{"formula": "monoclinic rubidium niobium chloride (Rb₂Nb₃Cl₉)", "sg": "C2/m, #12", "xc": "r²SCAN+rVV10", "crystal density [g cm⁻³]": 3.49, "energy relative to competing phases [meV atom⁻¹]": -25, "cohesive energy per atom [eV atom⁻¹]": 4.25}
{"formula": "tetragonal intermetallic Cu₂Sn", "sg": "P4/nmm, #129", "xc": "vdW-DF3-opt2", "net spin moment [μB per atom]": 0.00}